* SnSi₅C₆ (No. 156): PET-OMat-S (machine-learned potential) bulk modulus 183 GPa